[DFT (r2SCAN)] 2H-CuGaO2: modulus of rigidity (G) = 67 GPa, elastic modulus = 177 GPa
[DFT (r2SCAN)] Ca3Al2O6 in P1, (011) surface: surface energy per unit area = 1.28 J m⁻²
[DFT (r2SCAN)] skutterudite FeSb3: maximum local magnetic moment = 1.70 μB, magnetisation μ0M = 0.00 T, Fermi-level spin polarization magnitude = 0.00 %, E(lowest non-FM order) − E(FM) = -42 meV per magnetic atom
[DFT (r2SCAN)] Fe2B7 in Pbam (remark: the magnetic order is undecided): net magnetic moment μ = 0.00 μB per atom
[r²SCAN+rVV10] Ta4Fe3 in P6/mmm: mean formation energy of a set of vacancies = 2.93 eV
[DFT (r2SCAN)] chalcopyrite LiGaTe2 in I-42d: density = 4.59 g/cm3, decomposition energy (negative if stable) = -30 meV/atom, cohesive energy = 2.98 eV/atom
[DFT (r2SCAN)] (0001) Sr5Nb4O15 surface in P-3c1: E_vac − E_VBM = 5.54 eV
[DFT (r2SCAN)] BaAlBO4 in Cm, (110) surface (remark: may be polar): surface energy per unit area = 1.09 J m⁻²
[DFT (PBEsol)] Mg3Au6In in P21/m: V/N = 17.6 Å³ per atom
[DFT (r2SCAN)] Bi2CdTiO6 in R3: density = 8.09 g/cm3, decomposition energy (negative if stable) = 28 meV/atom, cohesive energy = 4.63 eV/atom
[DFT (r2SCAN)] LiScO2 in R-3m: modulus of rigidity (G) = 71 GPa, elastic modulus = 177 GPa
[DFT (r2SCAN)] BaPdGe3 in I4mm: V/N = 21.8 Å³ per atom